DFT results

r2SCAN+rVV10 gives Rb2FrI3 in P-3m1 an energy above hull of 21 meV/atom, a density of 4.11 g/cm³ and a formation energy with spin-orbit coupling of -1.687 eV/atom.
r2SCAN predicts that potassium lutetium double phosphate in P21/m has an energy above hull of 0.0 meV/atom, a cohesive energy of 5.40 eV/atom and a density of 4.19 g/cm³.